First-principles data

AM05 run on ScAgH4Cr2O10 (P-1), neutral interstitial H (H_i), 36-atom simulation cell (remark: doubtful: differences from other cells or methods may come from unequal k-meshes, smearings or other settings) finished: maximum spin magnetic moment on a single atom = 0.803 μ_B
r²SCAN run on huntite-type LaFe3B4O12 (remark: not the ground state) finished: maximum spin magnetic moment on a single atom = 4.098 μ_B
GGA-PBEsol run on RbC (Pnma), neutral C vacancy (V_C) (5-fold site), 32-atom simulation cell (remark: doubtful: two programs disagree under PBEsol) finished: maximum spin magnetic moment on a single atom = 1.517 μ_B
GGA-PBEsol run on LiMnSb (P4/nmm), neutral H interstitial, 24-atom cell (remark: doubtful) finished: maximum spin magnetic moment on a single atom = 3.780 μ_B
TM run on MgVO3 (Cmcm) finished: maximum spin magnetic moment on a single atom = 0.986 μ_B
HSE run on Cs2CaSe2 (C2/c), P-for-Se substitution (P_Se), sublattice concentration 1/12 (remark: doubtful: two programs disagree under PBEsol) finished: maximum spin magnetic moment on a single atom = 0.597 μ_B
r²SCAN run on delafossite LaCuO2 (R-3m), Ti substituting for Cu, 1 in 8 (remark: doubtful: differences from other cells or methods may come from unequal k-meshes, smearings or other settings) finished: maximum spin magnetic moment on a single atom = 1.223 μ_B
r²SCAN run on M'-type YTaO4, Mo-for-Ta substitution (Mo_Ta), sublattice concentration 1/4 (remark: doubtful: differences from other cells or methods may come from unequal k-meshes, smearings or other settings) finished: maximum spin magnetic moment on a single atom = 0.548 μ_B
HSEsol run on Li3CeBi2 (P-3m1), (10-10) face, 12.1 Å thick film finished: maximum spin magnetic moment on a single atom = 0.998 μ_B
HSE run on FeSO4 (Pmn2_1) (remark: not the ground state) finished: maximum spin magnetic moment on a single atom = 3.616 μ_B [measured: FeSO4 (CrVO4 type, Cmcm): ordered moment 4.1 μB (for Fe)]
TASK run on FeZrBr6 (C2/m) finished: maximum spin magnetic moment on a single atom = 3.721 μ_B
GGA-PBEsol run on Rh2O3(II)-type Al2O3, Mo-for-Al substitution (Mo_Al), 12.5% Mo doping (remark: doubtful: differences from other cells or methods may come from unequal k-meshes, smearings or other settings) finished: maximum spin magnetic moment on a single atom = 1.762 μ_B
HSE run on VMoPt14 (P4/mmm), neutral Pt vacancy (Vac_Pt) (site 1 of 5), 32-atom simulation cell finished: maximum spin magnetic moment on a single atom = 1.944 μ_B
HSE run on orthorhombic SrCuO2, Co-for-Cu substitution (Co_Cu), sublattice concentration 1/8 finished: maximum spin magnetic moment on a single atom = 2.555 μ_B
HSE06+D3(BJ) run on TiCl3 (C2/c) finished: maximum spin magnetic moment on a single atom = 0.853 μ_B
HSE run on HP-clinoenstatite MgSiO3, Cr-for-Si substitution (Cr_Si), sublattice concentration 1/8 (remark: doubtful: two programs disagree under PBEsol) finished: maximum spin magnetic moment on a single atom = 1.593 μ_B
PBEsol+SOC run on C-type Lu2Si2O7, Hf-for-Lu substitution (Hf_Lu), sublattice concentration 1/6 (remark: doubtful: differences from other cells or methods may come from unequal k-meshes, smearings or other settings) finished: maximum spin magnetic moment on a single atom = 0.485 μ_B
r²SCAN run on InGa3Al2N6 (P2), neutral Ga vacancy (V_Ga) (site 2 of 2), 24-atom simulation cell finished: maximum spin magnetic moment on a single atom = 0.531 μ_B
r²SCAN run on Fr2LiInCl6 (Fm-3m), neutral Li vacancy (V_Li), 40-atom simulation cell finished: maximum spin magnetic moment on a single atom = 0.052 μ_B
HSE run on NpSbTe (P4/nmm), neutral Np vacancy, 24-atom cell finished: maximum spin magnetic moment on a single atom = 3.720 μ_B
HSE03 run on MgCoO3 (R-3), (0001) face, 4.5 Å thick film finished: maximum spin magnetic moment on a single atom = 1.016 μ_B
HSE run on Ba2SrFeO6 (I4/m), (100) face, 5.9 Å thick film finished: maximum spin magnetic moment on a single atom = 2.335 μ_B
r²SCAN run on TiMn2O6 (P-31m), (10-10) face, 12.4 Å thick film (remark: not the ground state) finished: maximum spin magnetic moment on a single atom = 2.572 μ_B
LDA+U run on K2PuCl6 (C2/m), (110) surface, 5.9 Å film finished: maximum spin magnetic moment on a single atom = 4.003 μ_B